Computed values

crystal & space group & system & method & VBM depth below vacuum [eV] & experimental value \\
\hline
MgZnTe2 & I-42d & (102) surface, ending in Te over Mg2Zn2Te2, from the bulk band edges & r2SCAN+rVV10 & 5.74 & - \\
Cu2Al2Se3S & C2 & (20-1) slab, Se-terminated, with Al beneath, from the bulk band edges & r2SCAN meta-GGA & 5.38 & - \\
Ag2Cu(NO3)4 & P-1 & (011) surface, ending in 2 O over O, from the bulk band edges & HSE06 hybrid DFT & 7.68 & - \\
Sr(VO)2(AsO4)2 & P212121 & (011) slab, terminated by OAs (out of OAs2), with 2 O (out of O5As) and OAs beneath, from the bulk band edges & r2SCAN+U & 6.73 & - \\
HgZnTe2 & Pmc21 & (100) slab, HgTe-terminated, with ZnTe beneath, from the bulk band edges & HSE06 hybrid DFT & 5.25 & - \\
Cu2HgSiSe4 & Pmn21 & (010) slab, terminated by 2 Se, with 2 Cu beneath, from the bulk band edges & HSE06 hybrid DFT & 5.52 & - \\
Sr6CaZr(BO3)6 & R-3 & (10-11) slab, Sr-terminated, with 2 O beneath, from the bulk band edges & HSE06 hybrid DFT & 5.66 & - \\
ZnCoF6 & R-3 & (01-12) slab, F-terminated, with 2 F beneath, from the bulk band edges & r2SCAN+U & 10.05 & - \\
C18H12F4MnN2O6 & P-1 & (1-10) surface, ending in H (out of CH) over N, C (out of CF), H, C, C, H, C (out of CO2), C, half a plane of H and 2 H, from the bulk band edges & HSE06 hybrid DFT & 6.34 & - \\
HfZrO4 (HZO) & I41md & (100) slab, O-terminated, with HfZrO2 beneath, from the bulk band edges & r2SCAN meta-GGA & 7.67 & - \\
Sn5O2(PO4)2 & P-1 & (010) slab, O-terminated, with O and 2 Sn beneath, from the bulk band edges & HSE06 hybrid DFT & 6.57 & - \\
SrGa2B2O7 & Cmcm & (110) surface, ending in O over GaO2, from the bulk band edges & HSE06 hybrid DFT & 7.86 & - \\
In3Al5O12 & Ia-3d & (100) slab, terminated by half a plane of InAl, with 2 O beneath, from the bulk band edges & HSE06 hybrid DFT & 8.25 & - \\
trirutile-type magnesium bismuthate & - & (201) slab, O-terminated, with Bi, O, O and Mg beneath, from the bulk band edges & HSE06 hybrid DFT & 7.41 & - \\
ZnBe2Te3 & Cc & (33-1) slab, ZnBe2Te3-terminated, with ZnBe2Te3 beneath, from the bulk band edges & HSE06 hybrid DFT & 5.64 & - \\
KNiGa2(PO4)3·2H2O & C2/c & (110) slab, O-terminated, with H, half a plane of O and P beneath, from the bulk band edges & HSE06 hybrid DFT & 8.55 & - \\
stannite Cu2MnSnSe4 & I-42m & (110) surface, ending in Cu2Se2 over MnSnSe2, from the bulk band edges & HSE06 hybrid DFT & 5.79 & - \\
scottyite (BaCu2Si2O7) & - & (001) slab, terminated by 2 O, with BaO2 (out of BaSi2O2), O, 2 Si (out of BaSi2O2) and 2 Cu beneath, from the bulk band edges & HSE06 hybrid DFT & 8.31 & - \\
rock-salt lead sulfide & - & (111) slab, terminated by half a plane of Pb, with S beneath, from the bulk band edges & r2SCAN+rVV10 & 3.86 & PbS (Fm-3m): ionisation energy 5 eV (photoemission threshold) \\
stannite copper cadmium germanium selenide & I-42m & (101) slab, terminated by half a plane of Cd, with Se beneath, from the bulk band edges & r2SCAN meta-GGA & 4.89 & - \\
sellaite (magnesium fluoride) & - & (101) slab, F-terminated, with Mg beneath, from the bulk band edges & r2SCAN meta-GGA & 9.39 & - \\
Cu2ZnSnSeS3 & P1 & (11-1) slab, SnS2-terminated, with Cu beneath, from the bulk band edges & r2SCAN meta-GGA & 5.26 & - \\
pentahydroborite (CaB2O(OH)6·2H2O) & - & (001) slab, H-terminated, with OH beneath, from the bulk band edges & r2SCAN+rVV10 & 6.39 & - \\
stillwellite-type barium borophosphate & - & (21-30) slab, terminated by O (out of BO2), with BaPO2 (out of Ba2BP2O2), O, half a plane of O, BaP, BO (out of BO2), O, 2 O (out of 3 O), O, BO2, BaBPO2 (out of Ba2BP2O2), O, half a plane of O and BaP beneath, from the bulk band edges & HSE06 hybrid DFT & 8.05 & - \\